DFT results

r²SCAN run on amorphous mixed oxide of indium, gallium and zinc in the atomic proportions 5:1:3, In atom (bonded to 6 O; 2.52 Å from the defect) at interstitial H (charge -1; as a hydroxyl; nearest metals Zn at 2.4 Å, In at 2.5 Å, In at 2.6 Å, In at 2.9 Å and In at 3.1 Å) (remark: such values missed their lab check, which had only other elements; a learned potential made the glass; it may ionize in a larger cell; metals trap two of the electrons, and in HSE06 such forms are almost never as stable as charge +1; includes a lasting rearrangement of the glass; the sign means little, as η is near 1) finished: QCC C_Q for In-115 = -95 MHz, electric field gradient asymmetry parameter = 0.97
RPBE//rev-vdW-DF2 run on SiCl3F* → SiCl2F* + Cl* on the Si-terminated C54-TiSi2(111) surface finished: E_a,app (from the gas-phase reactant) = 1.11 eV